Simulation summary

compound; symmetry; functional; remark; ΔH_f [eV per atom]; expt.
MgTiRhIn; F-43m; MS1; -; -0.5; -
MoPt2Co; P4/mmm; SevenNet-l3i5 (machine-learned potential); -; -0.2; -
Hg2Ga2O5; R3m; vdW-DF-cx; doubtful: it includes the strain energy of another functional's geometry; -1.2; -
KHI2; I4/mcm; LDA; doubtful: it includes the strain energy of another functional's geometry; -1.0; -
gamma-cuprous iodide; F-43m; HSE06; -; -0.5; formation enthalpy -67.8 kJ/mol (marshite, 298 K)
LuAu2In2; I4/mmm; GGA-PBEsol; -; -0.4; -
Sc2HfInC; P4/mmm; vdW-DF-cx; -; -0.7; -
BaAu3Si; I4mm; PET-MAD-S 1.6 (machine-learned potential); -; -0.6; -
Ba2Cu2CoO2Se2; I4/mmm; HSE06; -; -1.5; -
Y5ScN4; C2/m; r²SCAN+rVV10; -; -1.6; -
Nb2RuN; P-6m2; MS-PBEl; -; -0.4; -
TlCu3SeS; C2/m; r²SCAN; -; -0.3; -
MgTi3C; Pm-3m; HSE06; doubtful: it includes the strain energy of another functional's geometry; -0.4; -
CaIrO3-type magnesium metagermanate; -; r²SCAN+D3(BJ); -; -2.3; MgGeO3 (phase not stated): formation enthalpy -1208.3 kJ/mol (298 K)
GaAl3N2P2; P3m1; r²SCAN; -; -0.6; -
CuHg2GaS4; I-4; PET-OMat-S (machine-learned potential); -; -0.4; -
LiYTe2; P3m1; PET-OMat-S (machine-learned potential); -; -1.3; -
MgSc2Pt2; Immm; AM05; -; -0.9; -
Zr2CN4; P-3m1; HSE06; -; -1.2; -
Mg3PdAl3Ge2; P-62m; revTPSS; -; -0.4; -
BaRu2C2; I4/mmm; LAK; doubtful: it includes the strain energy of another functional's geometry; 0.0; -
CN2OS2; P2_12_12_1; PBEsol+D3; doubtful: it relaxed to a cell whose proportions differ from the given one's by over 8%; 0.0; -
YAlSe3; R3m; rVV10; -; -1.2; -
Mg2Be3STe4; R3m; r²SCAN; -; -0.7; -
Rb2NaAgTiSe4; C222; r²SCAN; -; -1.2; -
In5P4Sb; Imm2; PET-MAD-S 1.6 (machine-learned potential); -; -0.3; -
LaInOTe2; Aem2; GAM; doubtful: it includes the strain energy of another functional's geometry; -1.3; -
BiSbS2O2; Cmcm; WC; doubtful: it includes the strain energy of another functional's geometry; -0.8; -
CuGaBr4; I-4; MS-PBEl; doubtful: it includes the strain energy of another functional's geometry; -0.6; -
Sr2CdSe3; Immm; r²SCAN; -; -1.8; -
Hf3VP4; P3m1; LDA; -; -1.2; -
rutile titania; P4_2/mnm; vdW-DF-cx; -; -3.4; formation enthalpy -945 kJ/mol (rutile, 298.15 K)